When the exchange reaction In(C$_2$H$_5$)$_2$Cl(g) + Zn(C$_2$H$_5$)$_2$(g) → In(C$_2$H$_5$)$_3$(g) + Zn(C$_2$H$_5$)Cl(g) is calculated with collision-limit rate theory on ωB97M-V//ωB97X-D3(BJ) (remark: not checked against measurements; no saddle was found, and the real rate may be far lower), the upper limit to log₁₀ k at 100 °C (high-pressure limit, k in cm³ molecule⁻¹ s⁻¹) is -11.1, the upper limit to log₁₀ k at 200 °C (high-pressure limit, k in cm³ molecule⁻¹ s⁻¹) is -10.9, the upper limit to log₁₀ k at 300 °C (high-pressure limit, k in cm³ molecule⁻¹ s⁻¹) is -10.8 and the upper limit to log₁₀ k at 400 °C (high-pressure limit, k in cm³ molecule⁻¹ s⁻¹) is -10.7.